Computed values

Calculations on Cs4Cu2AuAg (space group Pmm2) with AM05 (remark: doubtful: it relaxed to a cell whose proportions differ from the given one's by over 8%) yield an E_form of 0.16 eV atom⁻¹.
With MACE-MPA-0 (machine-learned potential), we obtain for Ba3Be3AsP2H3 (space group R3) an E_form of -0.67 eV atom⁻¹.
With HSE06, we obtain for TiNb3 (space group Fm-3m) (remark: doubtful: it includes the strain energy of another functional's geometry) an E_form of 0.08 eV atom⁻¹.
With revTPSS, we obtain for SrAg2Se2 (space group P-3m1) an E_form of -0.85 eV atom⁻¹.